Computed values

Crystal & Space group & Functional & Remark & Energy of mixing from In4NPAs2 and In4NSbAs2 in the Cm structure [meV/atom] \\
\hline
triclinic In8N2SbPAs4 & #1 & GGA-PBE & doubtful: it includes the strain energy of another functional's geometry & 4.961 \\